DFT results

rev-vdW-DF2//r2SCAN+rVV10 run on YF3(010), ligand transfer F* + BCl3 → Cl* + BFCl2, which hands Cl to a top Y atom (originally bonded to 8 F), 1.66 nm² supercell (remark: r2SCAN+rVV10 missed its lab check on barriers; a lower path may exist; a more strongly bound state lies off this path; the saddle may be that of another motion) finished: effective activation energy Ea,eff (largest uphill climb from any state to a later one, desorption included) = 0.31 eV
RPBE run on diffusion of the interstitial Al along the Σ5 (210)[001] symmetric tilt grain boundary in rock-salt TiN (remark: not checked against measurements; a path might leave an antisite behind) finished: Em along [1-20] = 3.67 eV, migration barrier along the easiest direction, referenced to bulk = -1.33 eV, migration barrier in the easiest direction minus the bulk's, plus the segregation energy = -8.02 eV
PBE0-D3(BJ)/SMD//B3LYP-D4 with no outer waters run on ligand substitution reaction [Rh(NH3)3(H2O)3]³⁺ + NH3 → [Rh(NH3)4(H2O)2]³⁺ + H2O in water (remark: the same calculation in ωB97M-V/SMD missed its lab check; the method's mean absolute error on like measurements is 10.0 log units) finished: log stability constant (log₁₀ K) at 25 °C = 12.1
BEEF-vdW on rescaled rev-vdW-DF2 geometries run on Sc-doped stepped Rh(211) (one dopant atom on the Rh site 2.2 Å below the surface) (remark: the same calculation in rev-vdW-DF2 missed its lab check on pure metals) finished: reaction energy ΔE for host + Sc(s) → Sc-substituted host + Rh(s) = -2.47 eV, energy of segregation from the corresponding site 4.5 Å deep to this site (negative if favorable) = -0.50 eV
r2SCAN meta-GGA run on Si dangling bond (backed by three C) with added OH near the interface of SiO2 on the polar faces of 4H-SiC (model 2), 0.8 Å deep in 4H-SiC, interface 1, Si-face (0001) 4H-SiC/SiO2 (remark: one site in one model; the site was built around H, so may be tight; a lower structure may be missing; its depth differs with its charge; not checked against measurements) finished: OH binding energy (positive = bound) vs. the free radical, charge state 0 before and after = 4.88 eV, binding energy (positive if bound) relative to a free OH radical (Fermi level at the VBM of 4H-SiC) = 3.61 eV, binding energy (positive if bound) relative to a free OH radical (Fermi level at mid-gap of 4H-SiC) = 4.88 eV, binding energy (positive if bound) relative to a free OH radical (Fermi level at the CBM of 4H-SiC) = 4.79 eV
rev-vdW-DF2 run on the reaction C2* → 2 C* on Si/Ti-terminated Ti5Si3(0001) (remark: the program warned about an electronic state) finished: C···C distance in the TS, breaking bond = 2.10 Å, imaginary frequency of the transition state (magnitude, rigid slab) = 155 cm-1, net charge on the adsorbate at the saddle point (Bader partitioning) = -3.02 e, ZPE correction to the forward barrier = -0.04 eV
HSE06 ΔSCF on r2SCAN+rVV10 geometries run on α-cristobalite SiO2(101) with 4.9 single silanols per nm², O atom (in H5O3Si2; bonded to 2 O) of the adsorbed product of the step O-SiH2(SiH3)* + O3 → O-SiH(SiH3)(OOOH)* (earlier: Si3H8 binds at O-H and loses SiH3 as SiH4), coverage 0.61 per nm² (remark: not checked against measurements; the product may have lower forms; less sure, as electrons probably drifted into a level that the hole pulls down) finished: core-level O 1s binding-energy shift relative to O bonded to 2 O in gaseous O3 = -6.89 eV
rev-vdW-DF2//r2SCAN+rVV10 run on fivefold site of GaF3(01-12), reaction Ga(NH2)2* + F* + NH3(g) → Ga(NH2)3* + HF(g) at a top Ga atom (originally bonded to 5 F), 2.01 nm² supercell (remark: not checked against measurements; a state may be metastable) finished: reaction energy ΔE for taking up the ligand = 0.14 eV
BEEF-vdW on rescaled rev-vdW-DF2 geometries run on inward diffusion of N at the Si/Ti-terminated C54-TiSi2(131) surface, axes a < b < c, the most weakly bound atom of an adsorbed layer of 9.5 N atoms/nm² (7 per cell), with the others left on the surface, from its most stable site on the surface to that up to 2.15 Å deep (remark: not checked against measurements; the layer reconstructs the surface, and other reconstructions may be lower; a lower route may have been missed) finished: overall activation barrier Ea (not ZPE-corrected) = 1.83 eV
r2SCAN meta-GGA run on non-crystalline In-Ga oxide of metal composition In:Ga = 1:5, Ga atom (bonded to 4 O; to 5 O without the defect; 2.19 Å from the defect) at an O vacancy with one H 2.8 Å away (charge -1; as H on metal; the missing O was bonded to 3 Ga; the metals nearest to the vacant site are Ga at 1.5 Å, Ga at 1.7 Å, Ga at 2.2 Å, Ga at 3.2 Å and Ga at 3.3 Å) (remark: such values missed their lab check; a learned potential made the glass; metals trap two of the electrons, and in HSE06 such forms are almost never as stable as charge +1) finished: NQCC C_Q for Ga-71 = 23.2 MHz, η (EFG) = 0.79
PBEsol + Landauer transport run on Mo substituting for Ru at the Σ3 (111)[1-10] symmetric tilt grain boundary in CsCl-type RuAl, 6.49 solute atoms per nm² (remark: the same calculation in r2SCAN missed its lab check on pure metals' clean boundaries; may not be converged) finished: solute-induced increase in specific grain boundary resistance = 1.05 fΩ m², ASR (area-specific resistance) = 2.55 fΩ m², ⟨R⟩, average electron reflection probability = 77.9 %, Landauer conductance per unit cross-sectional area = 0.3059 ×10¹⁵ S/m²
r2SCAN+rVV10 run on Pca2_1 Hf0.5Zr0.5O2 (100) slab in vacuum (6 cation layers), in-plane cell relaxed, areas from the as-cut cell, no adsorbates, polar axis along [001], Hf and Zr on alternating planes, faces identified by the as-cut polarization (remark: not checked against measurements; the film left that phase as it relaxed, and what it became depends on the search; the k-mesh can miss a band edge) finished: P+ surface electron affinity = 3.52 eV, electron affinity χ of the negatively poled surface = 3.51 eV